First-principles data

[r2SCAN+rVV10] Si dangling bond (backed by two Si and one O) near the interface of SiO2 on Si(001) under 1.5% biaxial tension, 0.7 Å into the Si from interface 2, total charge 0, reaction: Si• + H2 → Si-H + H (remark: one path at one site in one model; the same calculation in HSE06 missed its lab check): energy of the separated products relative to the separated reactants = 1.24 eV